Computed values

Compound	Space group	Method	Second-order elastic constant C33 [GPa]	Second-order elastic constant C44 [GPa]
ZnZrO3	R3c	DFT-PBEsol	229.6	68.95